Q: What does HSE06 hybrid DFT give for the fluorine–hydrogen complex (F$_\text{O}$–H$_\text{i}$) in alpha-quartz O$_2$Si (P3$_2$21) (charge -1, spin 1/2, about C1 symmetry, nucleus: O with 2 Si at 1.61 to 1.65 Å, 1.65 Å from the atom with the most spin) (remark: this charge is never the stable one)?
A: The spin-up minus spin-down p occupation in the atom's PAW sphere is 0.009 electrons.